Simulation summary

| Compound | Symmetry | Case | Theory | Remark | Result |
|---|---|---|---|---|---|
| MgCdZn2Te4 | Pm | As substituting for Te (next to 1 Cd, 2 Mg and 1 Zn), x_As = 6.25% | DFT-HSE06 | doubtful: the moment doesn't fit the electron count, so bands are partly filled on this k-mesh | theoretical energy separation between the highest filled and lowest empty states 0.000 eV |
| TaAt4 | C2/m | Nb substituting for Ta, 25% Nb | optB86b-vdW | - | theoretical energy separation between the highest filled and lowest empty states 0.089 eV |
| Hg4Zn3Te7 | Cm | Cu substituting for Hg (site 4 of 4), 1 in 12 | DFT-r2SCAN | - | theoretical energy separation between the highest filled and lowest empty states 0.000 eV |
| Ag5InF8 | C2/m | neutral Ag interstitial, supercell size: 28 atoms | DFT-PBEsol | - | theoretical energy separation between the highest filled and lowest empty states 0.000 eV |
| Hf2C | Fd-3m | - | DFT-HSE06 | - | theoretical energy separation between the highest filled and lowest empty states 0.173 eV |
| SnGeSeTe | Cm | - | optPBE-vdW | - | theoretical energy separation between the highest filled and lowest empty states 0.190 eV |
| ordered SnS0.8Se1.2 | P3m1 | In substituting for Sn (site 4 of 5), sublattice concentration 1/15 | rVV10 | - | theoretical energy separation between the highest filled and lowest empty states 0.000 eV |
| Cs2AgF5 | P4/mmm | neutral Ag vacancy, supercell size: 32 atoms | r2SCAN+D4 | - | theoretical energy separation between the highest filled and lowest empty states 0.000 eV |
| CrPO4F | C2/c | N substituting for O (site 1 of 2), 1 in 16 | CAM-B3LYP | - | theoretical energy separation between the highest filled and lowest empty states 4.838 eV; net spin magnetisation per cell 7 μB; highest spin magnetic moment among all atomic sites 1.810 μB |
| Ca5Ga2N4 | P21/c | Mg substituting for Ca (site 3 of 3), sublattice concentration 1/20 | r2SCAN+rVV10 | - | theoretical energy separation between the highest filled and lowest empty states 0.000 eV |
| Cd4HgSeTe4 | Cm | vanadium substituting for Cd (site 4 of 4), sublattice concentration 1/12 | DFT-HSE06 | - | theoretical energy separation between the highest filled and lowest empty states 0.495 eV; net spin magnetisation per cell 3 μB; highest spin magnetic moment among all atomic sites 2.603 μB |
| Ge2Sb4STe7 | Cm | neutral Te vacancy (site 4 of 7), supercell size: 42 atoms | r2SCAN+rVV10 | - | theoretical energy separation between the highest filled and lowest empty states 0.000 eV |
| Mo3VSeTe7 | P3m1 | - | DFT-HSE06 | doubtful: the moment doesn't fit the electron count, so bands are partly filled on this k-mesh | theoretical energy separation between the highest filled and lowest empty states 0.000 eV; highest spin magnetic moment among all atomic sites 1.816 μB |
| stannite-type copper zinc tin sulfide | - | Cr substituting for Zn, sublattice concentration 1/5 | GW (G0W0 from r2SCAN) | - | theoretical energy separation between the highest filled and lowest empty states 0.144 eV |
| B5N3As2 | Cm | Al substituting for B (site 3 of 5), 20% Al | revTPSS | - | theoretical energy separation between the highest filled and lowest empty states 0.000 eV |
| TlCdZrF7 | Cmcm | Au substituting for Cd, 1 in 4 | WC | - | theoretical energy separation between the highest filled and lowest empty states 0.470 eV |
| Na2PtTe2 | Cmc21 | As substituting for Te (5-fold site), sublattice concentration 1/12 | DFT-HSE06 | - | theoretical energy separation between the highest filled and lowest empty states 0.608 eV; net spin magnetisation per cell 1 μB; highest spin magnetic moment among all atomic sites 0.269 μB |
| BiBr (bismuth monobromide) | P-1 | Sn substituting for Bi (site 1 of 4), sublattice concentration 1/16 | GW (G0W0 from r2SCAN) | - | theoretical energy separation between the highest filled and lowest empty states 0.597 eV |
| KBa4Bi3O | Fmmm | Y substituting for Ba, 1 in 16 | DFT-HSE06 | doubtful: a missing or small moment may come from starting with too little spin, or none | theoretical energy separation between the highest filled and lowest empty states 0.000 eV |
| Cs3CdCl5 | I4/mcm | In substituting for Cd, sublattice concentration 1/4 | RS-DDH | - | theoretical energy separation between the highest filled and lowest empty states 2.749 eV; net spin magnetisation per cell 1 μB; highest spin magnetic moment among all atomic sites 0.315 μB |
| CdHgSeTe | P3m1 | - | DFT-HSE06 | - | theoretical energy separation between the highest filled and lowest empty states 0.142 eV |
| ordered InP0.625As0.375 | P3m1 | Si substituting for P (site 5 of 5), sublattice concentration 1/15 | DFT-HSE06 | - | theoretical energy separation between the highest filled and lowest empty states 0.000 eV |
| Ba3ZrFe2O9 | P-3m1 | Ca substituting for Ba (site 2 of 2), sublattice concentration 1/9 | DFT-PBEsol | doubtful: the moment doesn't fit the electron count, so bands are partly filled on this k-mesh | theoretical energy separation between the highest filled and lowest empty states 0.000 eV |
| AgCrTiS4 | I212121 | - | DFT-r2SCAN | - | theoretical energy separation between the highest filled and lowest empty states 0.165 eV |
| scheelite-type yttrium orthovanadate | - | Ag substituting for Y, sublattice concentration 1/4 | DD-RSH-CAM | - | theoretical energy separation between the highest filled and lowest empty states 2.797 eV; net spin magnetisation per cell 2 μB; highest spin magnetic moment among all atomic sites 0.754 μB |
| ordered Mg0.75Hg0.25S | Cmmm | P substituting for S (next to 2 Hg and 4 Mg), sublattice concentration 1/16 | DFT-HSE06 | - | theoretical energy separation between the highest filled and lowest empty states 0.000 eV |
| WMoS2Te2 | P-3m1 | Br substituting for Te (site 2 of 2), 6.25% Br | DFT-HSE06 | - | theoretical energy separation between the highest filled and lowest empty states 0.000 eV |
| ordered Sc0.5Al0.5N | P4mm | Zr substituting for Sc (site 1 of 3), sublattice concentration 1/12 | DFT-HSE06 | - | theoretical energy separation between the highest filled and lowest empty states 0.000 eV |
| ScAgCr2O8 | I-4m2 | neutral O vacancy (2-fold site), 36-atom cell | RS-DDH | - | theoretical energy separation between the highest filled and lowest empty states 1.772 eV; net spin magnetisation per cell 2 μB; highest spin magnetic moment among all atomic sites 0.936 μB |
| graphite (carbon) | P63/mmc | - | vdW-DF3-opt2 | - | theoretical energy separation between the highest filled and lowest empty states 0.000 eV |
| Hf4S2Se5Te | Pm | neutral Te vacancy, supercell size: 48 atoms | rVV10 | - | theoretical energy separation between the highest filled and lowest empty states 0.000 eV |
| InGa6AlSb8 | P1 | neutral Ga vacancy (site 5 of 6), 32-atom cell | WC | - | theoretical energy separation between the highest filled and lowest empty states 0.000 eV |